Simulation summary

Task: estimate the optB88-vdW result for monoclinic GeAs (C2/m).
Answer: V/N 24.7 A^3/atom

Q: What does r2SCAN+rVV10+SOC give for Hg2PbTe4Zn (Pmm2, #25)?
A: The V/N is 35.2 A^3/atom.

Task: estimate the r2SCAN result for CuTi2W (P4/mmm, #123).
Answer: V/N 15.2 A^3/atom

Q: What does PET-MAD-S 1.6 (machine-learned potential) give for HfRu4Sb4Zr3 (P-43m, #215)?
A: The V/N is 21.0 A^3/atom.

Q: What does PBEsol give for ordered Zr0.5Ti0.5Ta5 (C2/m, #12)?
A: The V/N is 17.9 A^3/atom.

Q: What does HSE06 give for BCSc4 (P2/m, #10)?
A: The V/N is 19.2 A^3/atom.

Q: What does AM05 give for Mo3PtTi4 (Pmmm, #47)?
A: The V/N is 15.1 A^3/atom.

Q: What does PBEsol give for MgS2Se2Zn3 (R3m, #160) (ε_[0001] = +0.5%, uniaxial)?
A: The V/N is 21.6 A^3/atom.

Task: estimate the r2SCAN+D3(BJ)-ATM result for SSeTe2Zr2 (P3m1, #156).
Answer: V/N 27.8 A^3/atom

Task: estimate the HSE12s result for MoRu (Pmma).
Answer: V/N 14.2 A^3/atom

Task: estimate the HSE06 result for Co2CsP2 (I4/mmm, #139) (ε_[001] = -1.6%, uniaxial).
Answer: V/N 19.0 A^3/atom

Task: estimate the HSE06 result for CuLaPdZn (R3m, #160) (-2.4% (11-20) biaxial strain).
Answer: V/N 19.9 A^3/atom